Calculated properties

Formula	Space group	Case	Functional	Volume [Å³ per atom]
tetragonal Sr2CaTi2O7	I4mm, No. 107	biaxially strained by +1.5% in the (100) plane	PET-MAD-S 1.6 (machine-learned potential)	12.9